Simulation summary

At the r2SCAN on r2SCAN+rVV10 geometries level, a surface Co atom (bonded to 9 Co, and to S of the adsorbate; 0.1 Å above the adsorbate-free surface's top heavy atom; one of 2 alike) beside reacted MeSH (split into CH3S (on Co) and H (on Co)) on adsorbate-free Co(0001) (θ = 1.19 nm⁻²) (remark: other products may be lower) shows a ground-state Bader charge of Co of 0.08 e, a final-state Bader charge of Co, including the core-hole charge of -0.03 e, a Co local magnetic moment (spin part, ground state) of 1.73 μB and a spin magnetic moment localised on the cobalt site with the core-level vacancy present of 0.46 μB.